Simulation summary

1. (10-10)-oriented Sc3Pt2Sn3 surface (P-62m), 19.3 Å thin film: r2SCAN+SOC density of states within about 0.2 eV of the Fermi level 0.454 states/eV per atom
2. AuAg4, (10-11)-oriented film, ~10 Å slab cut parallel to {733} of the cubic parent structure, with Li occupying the outermost Ag sites: WC density of states within about 0.2 eV of the Fermi level 0.247 states/eV per atom
3. (010)-oriented Ca3Zn surface (Pnma), 14.9 Å thin film: r2SCAN+rVV10 density of states within about 0.2 eV of the Fermi level 1.020 states/eV per atom
4. (11-20)-oriented hexagonal C40 TiSi2 surface, 3.9 Å thin film: DFT-PBEsol density of states within about 0.2 eV of the Fermi level 0.765 states/eV per atom
5. TaAu (P4/mmm): DFT-PBEsol density of states within about 0.2 eV of the Fermi level 0.689 states/eV per atom, mean Fermi velocity 6.165 10⁵ m/s
6. ScPdIn2, (001)-oriented film, thickness: approx. 11 Å, indexing: ordered cell, substitution: Al for outermost In: DFT-PBEsol density of states within about 0.2 eV of the Fermi level 0.633 states/eV per atom
7. (100)-oriented V7Ge surface (I4/mmm), 8.4 Å thin film: DFT-r2SCAN density of states within about 0.2 eV of the Fermi level 1.210 states/eV per atom
8. Sc2SnN, (11-20) film, about 10 Å thick (on the ordered crystal's own axes), with Al for the outermost Sc: DFT-HSE06 density of states within about 0.2 eV of the Fermi level 0.249 states/eV per atom
9. InAl2NAs2 (Cm): DFT-r2SCAN density of states within about 0.2 eV of the Fermi level 0.038 states/eV per atom
10. (100)-oriented ScCoC2 surface (P4/nmm), 5.0 Å thin film: DFT (LDA) density of states within about 0.2 eV of the Fermi level 0.624 states/eV per atom
11. (100)-oriented LaNiRhSn2 surface (P4/nmm), 8.8 Å thin film: r2SCAN+rVV10 density of states within about 0.2 eV of the Fermi level 0.701 states/eV per atom
12. SrCaAg (I4mm), (100) surface, 7.6 Å film: DFT (LDA) (remark: doubtful: the cells may differ in a second way, such as a distortion that only some of them made, so their differences needn't come from the stated change) density of states within about 0.2 eV of the Fermi level 0.676 states/eV per atom
13. AuBi, (110) film, about 10 Å thick, with Pd for the outermost Au: DFT-r2SCAN density of states within about 0.2 eV of the Fermi level 0.664 states/eV per atom
14. Ga3AlN2As2 (Cm): r2SCAN+SOC density of states within about 0.2 eV of the Fermi level 0.101 states/eV per atom
15. MoSi2, (101) film, about 12 Å thick, with As for the outermost Si: TM density of states within about 0.2 eV of the Fermi level 0.207 states/eV per atom
16. (110)-oriented YAuCuIn surface (F-43m), 4.8 Å thin film: rMS-RPBEl density of states within about 0.2 eV of the Fermi level 0.485 states/eV per atom
17. MgYPd, (001)-oriented film, with a thickness of about 13 Å, orientation given in the ordered crystal's own axes: DFT-PBEsol density of states within about 0.2 eV of the Fermi level 0.803 states/eV per atom
18. (010)-oriented Ti4CuSi4 surface (C2/m), 5.4 Å thin film: DFT-r2SCAN density of states within about 0.2 eV of the Fermi level 0.953 states/eV per atom
19. (110)-oriented MgAgCuIn surface (F-43m), 9.2 Å thin film: DFT (LDA) (remark: doubtful) density of states within about 0.2 eV of the Fermi level 0.284 states/eV per atom
20. Cr2Mn, (0001)-oriented film, ~12 Å slab cut parallel to the {111} planes of the cubic parent structure: HISS density of states within about 0.2 eV of the Fermi level 0.538 states/eV per atom
21. TaIr2Ga (I4/mmm): DFT (LDA) density of states within about 0.2 eV of the Fermi level 0.308 states/eV per atom, mean Fermi velocity 3.923 10⁵ m/s
22. Sc6RuP2 (P-62m): r2SCAN+rVV10+SOC density of states within about 0.2 eV of the Fermi level 1.112 states/eV per atom
23. Mg3Y2 (P4/mmm), (110) surface, 10.5 Å film: DFT-r2SCAN density of states within about 0.2 eV of the Fermi level 1.000 states/eV per atom
24. (001)-oriented Ba4AgGe surface (C2/c), 12.3 Å thin film: r2SCAN+SOC density of states within about 0.2 eV of the Fermi level 0.967 states/eV per atom